Q: What does HISS give for Cs₂TeI₄ (I4/mmm, #139)?
A: The calculated band gap is 2.8 eV.

Task: estimate the r2SCAN result for a Mn-for-Pd substitution (MnPd) (next to 1 Bi, 7 Pd and 3 Se) in BiPd₄Se (C2/m, #12) (1 in 16).
Answer: substitution energy -0.4 eV